Compound, Symmetry, System, Method, Result
Ta3W2Ru5, P2/m, at 8 GPa, LDA (VWN), electronic DOS in a window of about ±0.2 eV centered on the Fermi energy 0.620 states/eV per atom
Al3CoTaTi, "Amm2, orthorhombic", under biaxial strain of +2.25% in the (010) plane, GGA-PBEsol, V/N 14.9 A^3/atom
S2Zr, -, "2D slab, biaxial strain ε_∥ = +0.75%", GFN1-xTB (tight binding), strain energy per atom 0.934 meV atom⁻¹; mean in-plane stress (σ_xx + σ_yy)/2 (negative in compression) 0.477 N/m
Co7Mo6 mu phase, -, under biaxial strain of +0.8% in the (0001) plane, GGA-PBEsol, net magnetization 0.13 Bohr magnetons per atom